DFT results

We ran DFT (PBEsol) on a Se substitutional on P in Al2NP (space group R3m) (ε_biaxial = -1.5%, strain plane (0001) in the ordered-cell basis, doping level 1/7) and found that its cell length a is 3.394 Å, its lattice parameter c is 17.62 Å, its mean dopant-site bond length (CN = 4) is 2.377 Å and its lattice volume change on a per-atom basis is 0.199 %.
We ran r2SCAN meta-GGA on Hf substituting for Zr in ZrAl3 (space group C2/m) (1 in 8) and found that its cell length a is 5.651 Å, its lattice parameter b is 5.652 Å, its lattice parameter c is 9.061 Å, its mean dopant-site bond length (CN = 12) is 2.893 Å and its lattice volume change on a per-atom basis is -0.285 %.